Simulation summary

| Compound | Case | Functional | Remark | Result |
|---|---|---|---|---|
| (101)-oriented α-cristobalite SiO2 with 4.9 single surface silanol groups per square nanometer | etch step (*O)3Si(SH) + HF(g) → (*O)3SiF + H2S(g) (HF replacing SH), cell area 1.63 nm² | HSE06-D3(BJ)//r²SCAN+rVV10 | - | computed electronic gap of the starting thin slab model, counting surface states 6.45 eV; E_HOMO (slab, before reaction, vs. vacuum) -7.90 eV; slab LUMO energy vs. vacuum before the reaction step -1.45 eV; computed energy gap E_g of the thin slab with its surface states at the transition state 7.19 eV; computed thin-slab band gap including surface states after the reaction step and removal of any gaseous product 7.64 eV; top of the slab's occupied states relative to vacuum at the end of the step, with any evolved gas removed -9.11 eV |
| hydrogen-passivated Si(100)-2×1 surface with one hydrogen atom on each dimer atom | etch step (*Si)2(*SiH)SiF + HF(g) + H2O(g) → (*Si)2SiF2 + *SiH2 + H2O(g) (HF breaking the Si-Si dimer bond, with H2O as the proton's relay; doped with As; As in place of a subsurface Si, two bonds from the site), cell area 1.18 nm² | HSE06-D3(BJ)//r²SCAN+rVV10 | a state is metallic, and so sensitive to the k-mesh; its electronic state is in doubt; its k-points omit Γ, so the gap may be too wide | computed electronic gap of the starting thin slab model, counting surface states 0.00 eV |